Task: estimate the PET-MAD-S 1.6 (machine-learned potential) result for Nb2MoO8 in Cmm2 (uniaxial ε_[010] = -3.6%, ε⊥ = 0).
Answer: energy relative to the unstrained structure 18.66 meV per atom and axial stress under uniaxial loading (tensile positive) -12.12 GPa

Task: estimate the LDA result for Ag2CaSiS4 in Pmn21 (+3% biaxial strain in the (001) plane).
Answer: energy relative to the unstrained structure 9.614 meV per atom and average in-plane normal stress (+ tensile, − compressive) 2.504 GPa

Q: What does MACE-MPA-0 (machine-learned potential) give for Ti4AlN3 MAX phase ((10-10) in-plane biaxial strain of +1%)?
A: The energy relative to the unstrained structure is 3.157 meV per atom and the average in-plane normal stress (+ tensile, − compressive) is 4.365 GPa.

Task: estimate the r²SCAN result for In3GaPAs3 in Cm ((001) in-plane biaxial strain of -1%).
Answer: energy relative to the unstrained structure 1.853 meV per atom and average in-plane normal stress (+ tensile, − compressive) -1.111 GPa

Q: What does PBEsol give for SnPbGe4Si10 in Amm2 ((010) in-plane biaxial strain of -0.75%)?
A: The energy relative to the unstrained structure is 1.421 meV per atom and the average in-plane normal stress (+ tensile, − compressive) is -1.302 GPa.

Task: estimate the PBEsol result for NiAg2CuO4 in P2/m ((001) in-plane biaxial strain of -0.5%) (remark: doubtful).
Answer: energy relative to the unstrained structure 0.552 meV per atom and average in-plane normal stress (+ tensile, − compressive) -1.197 GPa

Q: What does PBEsol give for Bi2O3 in P-421c (+0.5% biaxial strain in the (001) plane)?
A: The energy relative to the unstrained structure is -0.022 meV per atom and the average in-plane normal stress (+ tensile, − compressive) is 0.317 GPa.

Task: estimate the PBEsol result for TiCo5 in F-43m ((001) in-plane biaxial strain of +2.25%) (remark: doubtful).
Answer: energy relative to the unstrained structure 10.27 meV per atom and average in-plane normal stress (+ tensile, − compressive) 6.658 GPa

Task: estimate the EAM (force field) result for A15 Ta3Au in Pm-3n ((111) in-plane biaxial strain of -1%).
Answer: energy relative to the unstrained structure 1.965 meV per atom and average in-plane normal stress (+ tensile, − compressive) -1.668 GPa

Q: What does Stillinger-Weber (force field) give for CdHgSTe in P3m1 (+0.5% biaxial strain in the (11-20) plane)?
A: The energy relative to the unstrained structure is 0.394 meV per atom and the average in-plane normal stress (+ tensile, − compressive) is 0.411 GPa.

Task: estimate the PBEsol result for Ag3HfF7 in Cm (uniaxially strained by +2.4% along [100]).
Answer: energy relative to the unstrained structure 1.007 meV per atom and axial stress under uniaxial loading (tensile positive) 0.750 GPa

Q: What does SevenNet-0 (machine-learned potential) give for Zr4Co3NiSi4 in I-42m (+1.5% biaxial strain in the (001) plane, other dimensions held)?
A: The energy relative to the unstrained structure is 7.547 meV per atom and the average in-plane normal stress (+ tensile, − compressive) is 4.742 GPa.